| Formula | Space group | System | Method | Remark | Result | measured |
|---|---|---|---|---|---|---|
| cubic Sr2ScAuO6 | Fm-3m | - | DD-r2SCANH | - | computed band gap Eg 3.4 eV | - |
| tetragonal MgLi2TiS4 | I-42m | - | DFT-r2SCAN | - | bulk modulus K 42 GPa | - |
| PuPt2 | Fd-3m | - | DFT-PBEsol | - | calculated density 19.29 g/cm3; mean NN distance 2.837 Å; length of lattice vector a 7.587 Å; average distance from the Pt site to its 6 nearest neighbors 2.682 Å | a = 7.631 Å (MgCu2 type) |
| monoclinic C5H4N2O2 | P2_1/m | at p = 3 GPa | rVV10 | without LO-TO splitting | highest Γ-point phonon frequency 3237 cm^-1 | - |